First-principles data

formula & space group & system & functional & remark & result & lab value \\
\hline
CuBa2O2Te & P4/mmm & In replacing Cu (InCu), site fraction 1/4 & GGA-PBE & doubtful & density of states within about 0.4 eV of the Fermi level 0.146 states/eV per atom & - \\
InAlFe6C2 & Fm-3m & - & GGA-PBE & - & density of states within about 0.4 eV of the Fermi level 0.959 states/eV per atom; spin polarisation near the Fermi level -39.28 %; largest spin moment on one atom 1.089 μB & - \\
CoTiSi & P-62m & Ge replacing Si (GeSi) (next to 3 Co and 6 Ti), with 11.1% germanium & LDA & - & density of states within about 0.4 eV of the Fermi level 0.761 states/eV per atom; net spin moment of the cell 0.001 μB; largest spin moment on one atom 0.000 μB & - \\
Bi5Si3 & Pm-3m & - & r²SCAN & doubtful & density of states within about 0.4 eV of the Fermi level 0.466 states/eV per atom & - \\
TaSnSi8C10 & Pm & - & rev-vdW-DF2 & - & density of states within about 0.4 eV of the Fermi level 0.146 states/eV per atom & - \\
Si2CGe & P3m1 & S substituting for C, 1 in 9 & GGA-PBE & - & density of states within about 0.4 eV of the Fermi level 0.196 states/eV per atom & - \\
Si7C & P-43m & neutral Cu interstitial defect (Cu_i), 32-site supercell & SCAN & doubtful & density of states within about 0.4 eV of the Fermi level 0.127 states/eV per atom & - \\
Fe & Fm-3m & - & GGA-PBEsol & doubtful & density of states within about 0.4 eV of the Fermi level 1.643 states/eV per atom; shear modulus (Hill average) 190.5 GPa; Young's modulus (Hill average) 476.7 GPa; elastic constant C11 473.9 GPa; elastic constant C12 241.5 GPa; elastic constant C44 265.4 GPa & Fe (alpha, bcc, Im-3m): shear modulus 80.26 GPa; Fe (bcc, Im-3m): Young's modulus 200 GPa (298 K) \\
In4CuAg & I422 & Mg replacing Ag (MgAg), with 12.5% magnesium & r²SCAN+D4 & doubtful & density of states within about 0.4 eV of the Fermi level 0.385 states/eV per atom & - \\
Hf & Cmcm & - & GGA-PBEsol & - & density of states within about 0.4 eV of the Fermi level 0.912 states/eV per atom & - \\
PdPtSi2 & Pmc21 & neutral antisite Si on the Pd sublattice (SiPd), 32-atom supercell, -2% in-plane biaxial strain, (001)-oriented in the ordered crystal's frame & GGA-PBE & - & density of states within about 0.4 eV of the Fermi level 0.306 states/eV per atom & - \\
NiPt5V2Si8 & Pm & - & LDA & - & density of states within about 0.4 eV of the Fermi level 0.569 states/eV per atom; spin polarisation near the Fermi level 2.01 %; largest spin moment on one atom 0.507 μB & - \\